SiGe:P (F-43m, N_P = 3.7×10²⁰ cm⁻³, 1.56% of Ge sites), ordered alloy, periodic array of neutral dopants, at the undoped r2SCAN lattice, no spin-orbit coupling / HSE06 on r²SCAN geometries (remark: not checked against measurements) / energy of the L valley above the CBM (undoped) 0.427 eV / dopant-induced change in the L-valley offset from the conduction band edge -0.025 eV
GaAs:Ge (F-43m, N_Ge = 3.4×10²⁰ cm⁻³, 1.56% of Ga sites), periodic array of neutral dopants, at the undoped r2SCAN lattice, no spin-orbit coupling / LAK on r²SCAN geometries (remark: not checked against measurements) / energy of the L valley above the CBM (undoped) 0.271 eV
SiGe:Al (F-43m, N_Al = 7.3×10²⁰ cm⁻³, 3.12% of Ge sites), ordered alloy, periodic array of neutral dopants, at the undoped r2SCAN lattice, no spin-orbit coupling / LAK on r²SCAN geometries (remark: not checked against measurements) / energy of the L valley above the CBM (undoped) 0.451 eV / dopant-induced change in the L-valley offset from the conduction band edge 0.024 eV
GaAs:Sn (F-43m, N_Sn = 3.4×10²⁰ cm⁻³, 1.56% of Ga sites), periodic array of neutral dopants, at the undoped r2SCAN lattice, no spin-orbit coupling / LAK on r²SCAN geometries (remark: not checked against measurements) / energy of the L valley above the CBM (undoped) 0.271 eV / dopant-induced change in the L-valley offset from the conduction band edge 0.010 eV
SiGe:N (F-43m, N_N = 8.7×10²⁰ cm⁻³, 3.7% of Si sites), ordered alloy, periodic array of neutral dopants, at the undoped r2SCAN lattice, no spin-orbit coupling / HSE06 on r²SCAN geometries (remark: not checked against measurements) / energy of the L valley above the CBM (undoped) 0.430 eV / dopant-induced change in the L-valley offset from the conduction band edge 0.121 eV
GaAs (F-43m) with Se on 6.25% of the As sites (1.4×10²¹ cm⁻³), periodic array of neutral dopants, at the undoped r2SCAN lattice, no spin-orbit coupling / DFT (r2SCAN) (remark: not checked against measurements) / energy of the L valley above the CBM (undoped) 0.411 eV / dopant-induced change in the L-valley offset from the conduction band edge 0.062 eV
SiGe (F-43m) with C on 1.56% of the Si sites (3.7×10²⁰ cm⁻³), ordered alloy, periodic array of neutral dopants, at the undoped r2SCAN lattice, no spin-orbit coupling / LAK on r²SCAN geometries (remark: not checked against measurements) / energy of the L valley above the CBM (undoped) 0.451 eV / dopant-induced change in the L-valley offset from the conduction band edge -0.010 eV
GaAs:C (F-43m, N_C = 3.4×10²⁰ cm⁻³, 1.56% of Ga sites), periodic array of neutral dopants, at the undoped r2SCAN lattice, no spin-orbit coupling / LAK on r²SCAN geometries (remark: not checked against measurements) / energy of the L valley above the CBM (undoped) 0.271 eV
SiGe:Sb (F-43m, N_Sb = 2.2×10²⁰ cm⁻³, 0.926% of Ge sites), ordered alloy, periodic array of neutral dopants, at the undoped r2SCAN lattice, no spin-orbit coupling / DFT (r2SCAN) (remark: not checked against measurements) / energy of the L valley above the CBM (undoped) 0.421 eV / dopant-induced change in the L-valley offset from the conduction band edge 0.009 eV
SiGe:Bi (F-43m, N_Bi = 3.7×10²⁰ cm⁻³, 1.56% of Ge sites), ordered alloy, periodic array of neutral dopants, at the undoped r2SCAN lattice, no spin-orbit coupling / TASK on r²SCAN geometries (remark: not checked against measurements) / energy of the L valley above the CBM (undoped) 0.541 eV / dopant-induced change in the L-valley offset from the conduction band edge 0.026 eV
SiGe:Al (F-43m, N_Al = 2.2×10²⁰ cm⁻³, 0.926% of Ge sites), ordered alloy, periodic array of neutral dopants, at the undoped r2SCAN lattice, no spin-orbit coupling / DFT (r2SCAN) (remark: not checked against measurements) / energy of the L valley above the CBM (undoped) 0.421 eV / dopant-induced change in the L-valley offset from the conduction band edge 0.005 eV
crystalline SiGe (F-43m) containing 6.25 Tl_Ge impurities per hundred Ge sites (1.5×10²¹ cm⁻³), ordered alloy, periodic array of neutral dopants, at the undoped r2SCAN lattice, no spin-orbit coupling / TASK on r²SCAN geometries (remark: not checked against measurements) / energy of the L valley above the CBM (undoped) 0.541 eV / dopant-induced change in the L-valley offset from the conduction band edge 0.042 eV
GaAs:Zn (F-43m, N_Zn = 8.1×10²⁰ cm⁻³, 3.7% of Ga sites), periodic array of neutral dopants, at the undoped r2SCAN lattice, no spin-orbit coupling / DFT (r2SCAN) (remark: not checked against measurements) / energy of the L valley above the CBM (undoped) 0.410 eV / dopant-induced change in the L-valley offset from the conduction band edge 0.003 eV
SiGe (F-43m) with Sn on 3.7% of the Si sites (8.7×10²⁰ cm⁻³), ordered alloy, periodic array of neutral dopants, at the undoped r2SCAN lattice, no spin-orbit coupling / TASK on r²SCAN geometries (remark: not checked against measurements) / energy of the L valley above the CBM (undoped) 0.541 eV / dopant-induced change in the L-valley offset from the conduction band edge 0.006 eV
SiGe (F-43m) with Tl on 3.12% of the Ge sites (7.3×10²⁰ cm⁻³), ordered alloy, periodic array of neutral dopants, at the undoped r2SCAN lattice, no spin-orbit coupling / HSE06 on r²SCAN geometries (remark: not checked against measurements) / energy of the L valley above the CBM (undoped) 0.427 eV / dopant-induced change in the L-valley offset from the conduction band edge 0.011 eV
GaAs:N (F-43m, N_N = 6.9×10²⁰ cm⁻³, 3.12% of As sites), periodic array of neutral dopants, at the undoped r2SCAN lattice, no spin-orbit coupling / LAK on r²SCAN geometries (remark: not checked against measurements) / energy of the L valley above the CBM (undoped) 0.269 eV
crystalline GaAs (F-43m) containing 6.25 N_As impurities per hundred As sites (1.4×10²¹ cm⁻³), periodic array of neutral dopants, at the undoped r2SCAN lattice, no spin-orbit coupling / DFT (r2SCAN) (remark: not checked against measurements) / energy of the L valley above the CBM (undoped) 0.411 eV
SiGe (F-43m) with P on 6.25% of the Ge sites (1.5×10²¹ cm⁻³), ordered alloy, periodic array of neutral dopants, at the undoped r2SCAN lattice, no spin-orbit coupling / HSE06 on r²SCAN geometries (remark: not checked against measurements) / energy of the L valley above the CBM (undoped) 0.426 eV / dopant-induced change in the L-valley offset from the conduction band edge -0.005 eV
GaAs (F-43m) with C on 3.12% of the Ga sites (6.9×10²⁰ cm⁻³), periodic array of neutral dopants, at the undoped r2SCAN lattice, no spin-orbit coupling / DFT (r2SCAN) (remark: not checked against measurements; its carriers are neither clearly free nor bound) / energy of the L valley above the CBM (undoped) 0.409 eV
GaAs:Cd (F-43m, N_Cd = 8.1×10²⁰ cm⁻³, 3.7% of Ga sites), periodic array of neutral dopants, at the undoped r2SCAN lattice, no spin-orbit coupling / HSE06 on r²SCAN geometries (remark: not checked against measurements) / energy of the L valley above the CBM (undoped) 0.405 eV / dopant-induced change in the L-valley offset from the conduction band edge 0.017 eV
SiGe:N (F-43m, N_N = 7.3×10²⁰ cm⁻³, 3.12% of Ge sites), ordered alloy, periodic array of neutral dopants, at the undoped r2SCAN lattice, site symmetry 3m, no spin-orbit coupling / DFT (r2SCAN) (remark: not checked against measurements) / energy of the L valley above the CBM (undoped) 0.421 eV
SiGe:C (F-43m, N_C = 8.7×10²⁰ cm⁻³, 3.7% of Si sites), ordered alloy, periodic array of neutral dopants, at the undoped r2SCAN lattice, no spin-orbit coupling / HSE06 on r²SCAN geometries (remark: not checked against measurements) / energy of the L valley above the CBM (undoped) 0.430 eV / dopant-induced change in the L-valley offset from the conduction band edge -0.140 eV
crystalline SiGe (F-43m) containing 6.25 P_Si impurities per hundred Si sites (1.5×10²¹ cm⁻³), ordered alloy, periodic array of neutral dopants, at the undoped r2SCAN lattice, no spin-orbit coupling / TASK on r²SCAN geometries (remark: not checked against measurements) / energy of the L valley above the CBM (undoped) 0.541 eV
SiGe (F-43m) with Sn on 6.25% of the Si sites (1.5×10²¹ cm⁻³), ordered alloy, periodic array of neutral dopants, at the undoped r2SCAN lattice, no spin-orbit coupling / DFT (r2SCAN) (remark: not checked against measurements) / energy of the L valley above the CBM (undoped) 0.421 eV / dopant-induced change in the L-valley offset from the conduction band edge 0.038 eV
GaAs (F-43m) with Bi on 6.25% of the As sites (1.4×10²¹ cm⁻³), periodic array of neutral dopants, at the undoped r2SCAN lattice, no spin-orbit coupling / HSE06 on r²SCAN geometries (remark: not checked against measurements) / energy of the L valley above the CBM (undoped) 0.414 eV / dopant-induced change in the L-valley offset from the conduction band edge -0.019 eV
crystalline GaAs (F-43m) containing 6.25 Mg_Ga impurities per hundred Ga sites (1.4×10²¹ cm⁻³), periodic array of neutral dopants, at the undoped r2SCAN lattice, no spin-orbit coupling / DFT (r2SCAN) (remark: not checked against measurements) / energy of the L valley above the CBM (undoped) 0.411 eV / dopant-induced change in the L-valley offset from the conduction band edge -0.041 eV
crystalline SiGe (F-43m) containing 6.25 Sb_Si impurities per hundred Si sites (1.5×10²¹ cm⁻³), ordered alloy, periodic array of neutral dopants, at the undoped r2SCAN lattice, no spin-orbit coupling / LAK on r²SCAN geometries (remark: not checked against measurements) / energy of the L valley above the CBM (undoped) 0.450 eV / dopant-induced change in the L-valley offset from the conduction band edge -0.003 eV
GaAs:O (F-43m, N_O = 6.9×10²⁰ cm⁻³, 3.12% of As sites), periodic array of neutral dopants, at the undoped r2SCAN lattice, no spin-orbit coupling / TASK on r²SCAN geometries (remark: not checked against measurements; its carriers are neither clearly free nor bound) / energy of the L valley above the CBM (undoped) 0.337 eV
SiGe:N (F-43m, N_N = 3.7×10²⁰ cm⁻³, 1.56% of Ge sites), ordered alloy, periodic array of neutral dopants, at the undoped r2SCAN lattice, site symmetry 3m, no spin-orbit coupling / DFT (r2SCAN) (remark: not checked against measurements) / energy of the L valley above the CBM (undoped) 0.421 eV
GaAs (F-43m) with Si on 3.12% of the As sites (6.9×10²⁰ cm⁻³), periodic array of neutral dopants, at the undoped r2SCAN lattice, no spin-orbit coupling / LAK on r²SCAN geometries (remark: not checked against measurements) / energy of the L valley above the CBM (undoped) 0.269 eV / dopant-induced change in the L-valley offset from the conduction band edge -0.016 eV
SiGe:Ga (F-43m, N_Ga = 7.3×10²⁰ cm⁻³, 3.12% of Si sites), ordered alloy, periodic array of neutral dopants, at the undoped r2SCAN lattice, no spin-orbit coupling / TASK on r²SCAN geometries (remark: not checked against measurements) / energy of the L valley above the CBM (undoped) 0.541 eV / dopant-induced change in the L-valley offset from the conduction band edge 0.006 eV
GaAs (F-43m) with S on 3.12% of the As sites (6.9×10²⁰ cm⁻³), periodic array of neutral dopants, at the undoped r2SCAN lattice, no spin-orbit coupling / HSE06 on r²SCAN geometries (remark: not checked against measurements) / energy of the L valley above the CBM (undoped) 0.411 eV / dopant-induced change in the L-valley offset from the conduction band edge 0.112 eV